Calculated properties

## NiAs-type TiS, -0.8% uniaxial strain along [0001]
DFT (PBE) results
density of states within about 0.2 eV of the Fermi level: 0.589 states/eV per atom

## NiLaBN (space group P4/nmm), +2.4% biaxial strain in the (110) plane
r2SCAN meta-GGA results
density of states within about 0.2 eV of the Fermi level: 0.451 states/eV per atom
energy relative to the unstrained cell: 12.93 meV/atom
mean in-plane stress, positive in tension: 6.413 GPa